[r2SCAN+rVV10] ordered Sn0.2Ge0.8Te in Cm, No. 8: formation energy = -0.08 eV/atom
[r2SCAN+rVV10] Ag1 Fe1 I6 K2 in P21/c, No. 14: formation energy = -0.83 eV/atom
[r2SCAN] Ag1 Ba1 C3 N3 in P4/nmm, No. 129: formation energy = -0.14 eV/atom
[r2SCAN] Cu3Ti-type Cu3Sn: formation energy = 0.03 eV/atom; vs expt.: formation enthalpy = -32.8 kJ/mol, or -0.085 eV/atom (orthorhombic Cu3Ti type)